[DFT-r2SCAN] H_i in the interface region of Al2O3 on As-terminated GaAs(001), 2.4 Å into the GaAs from interface 2, the lower As-terminated (001) face of GaAs against Al2O3, bonded to 1 As at charge +1, bonded to 1 Ga at charge -1 (remark: one site in one model; one charge is only metastable; its depth differs with its charge; the same calculation in HSE06 missed its lab check): transition level above valence band of GaAs (+1/0) = 1.82 eV, transition level above valence band of GaAs (0/-1) = -0.14 eV
[TASK] arsenic vacancy near the HfO2/GaAs(110) interface, depth 7.1 Å into GaAs from interface 1 (top GaAs(110)/HfO2 interface), bonded to 4 Ga (remark: one site in one model; the same calculation in HSE06 missed its lab check): transition level above valence band of GaAs (+1/-1) = 0.58 eV